{"compound": "ZrPt2Se4Te2", "space_group": "Cm", "system": "sheet, 1 layer", "method": "HSE06+D3(BJ)", "remark": "doubtful", "electron affinity (EA) [eV]": 4.57}
{"compound": "Sr2CoReO6", "space_group": "P21/c, monoclinic", "method": "BEEF-vdW", "remark": "not the ground state", "net spin moment [μB/atom]": 0.20}
{"compound": "BaLa4FeCu4O13", "space_group": "P4/m, tetragonal", "system": "V(La)[0] center, 46-atom cell", "method": "SOGGA", "average DOS within approximately ±0.4 eV of the Fermi level [states/eV per atom]": 0.267, "degree of spin polarisation around EF [%]": -10.88, "total spin moment ms of the cell [Bohr magnetons]": 8.521, "largest on-site spin moment [Bohr magnetons]": 3.084}
{"compound": "SrRuP", "space_group": "P4/nmm, tetragonal", "system": "Ru(i)[0] center, 24-atom cell, from the pure elements", "method": "r2SCAN", "defect formation energy [eV]": 1.70}
{"compound": "InAl4As2Sb3", "space_group": "Cm, monoclinic", "system": "(010)-oriented surface, 4.3 Å film", "method": "HSE06", "average nearest-neighbor distance ⟨dNN⟩ [Å]": 2.509, "film thickness (nucleus to nucleus) [Å]": 3.173, "minimum atomic pair distance r_min [Å]": 2.391}
{"compound": "La6Co2Pd", "system": "film, in (11-20) orientation,, about 14 Å thick ({10-10} on the underlying hexagonal axes), with Y for the outermost La", "method": "PBEsol", "average DOS within approximately ±0.2 eV of the Fermi level [states/eV per atom]": 1.059}
{"compound": "filled skutterudite Co4SnSb12", "system": "V(Sb)[0] center, 34-atom cell", "method": "r2SCAN", "average DOS within approximately ±0.4 eV of the Fermi level [states/eV per atom]": 0.238}
{"compound": "Cs2NaAlF6", "space_group": "Fm-3m, cubic", "system": "S(F) center, 1 in 24", "method": "r²SCAN+rVV10", "total spin moment ms of the cell [Bohr magnetons]": 1, "largest on-site spin moment [Bohr magnetons]": 0.625}
{"compound": "Zr3Ag5", "system": "film, in (110) orientation,, about 7 Å thick, with Mg for the outermost Ag", "method": "PBEsol", "average DOS within approximately ±0.2 eV of the Fermi level [states/eV per atom]": 0.890}
{"compound": "Na4LiI5", "space_group": "Immm", "system": "neutral I vacancy (site 1 of 3), 50-atom cell", "method": "DD-r²SCANH", "theoretical largest energy gap near the Fermi level [eV]": 3.704, "theoretical energy gap between occupied and unoccupied states [eV]": 1.788, "total spin moment ms of the cell [Bohr magnetons]": 1, "largest on-site spin moment [Bohr magnetons]": 0.011}
{"compound": "TaAu4", "space_group": "I4/m", "method": "r2SCAN", "elastic stiffness constant C33 [GPa]": 217.8, "elastic stiffness constant C44 [GPa]": 26.29, "Voigt-Reuss-Hill Poisson ratio ν_VRH": 0.431, "longitudinal wave velocity of the polycrystalline aggregate [km s⁻¹]": 3.423, "polycrystalline shear wave velocity [km s⁻¹]": 1.189, "Debye temperature derived from elastic moduli [K]": 155.6}
{"compound": "Ca2YAu3", "space_group": "C2/m, monoclinic", "system": "La(Y) center, 1 in 4", "method": "r2SCAN", "average DOS within approximately ±0.4 eV of the Fermi level [states/eV per atom]": 0.580}
{"compound": "δ-MoN", "space_group": "P63mc, hexagonal", "system": "Fe(Mo) center (site 1 of 2), 1 in 16", "method": "WC", "average DOS within approximately ±0.4 eV of the Fermi level [states/eV per atom]": 0.422, "degree of spin polarisation around EF [%]": -0.37, "total spin moment ms of the cell [Bohr magnetons]": 2.153, "largest on-site spin moment [Bohr magnetons]": 2.564}
{"compound": "Ca3AuSn3Ge2", "space_group": "P-62m, hexagonal", "system": "(10-10)-oriented surface, 19.6 Å film", "method": "HSE06", "theoretical band gap Eg [eV]": 0.00}
{"compound": "KNa2Sb", "space_group": "Fm-3m, cubic", "system": "(110)-oriented surface, 10.9 Å film", "method": "PBEsol", "average nearest-neighbor distance ⟨dNN⟩ [Å]": 3.201, "film thickness (nucleus to nucleus) [Å]": 8.703, "minimum atomic pair distance r_min [Å]": 3.114}
{"compound": "CaYPd6", "space_group": "P-6m2, hexagonal", "system": "Ca(i)[0] center, 24-atom cell, from the pure elements", "method": "optB88-vdW", "remark": "doubtful: it includes the strain energy of another functional's geometry", "defect formation energy [eV]": 3.48}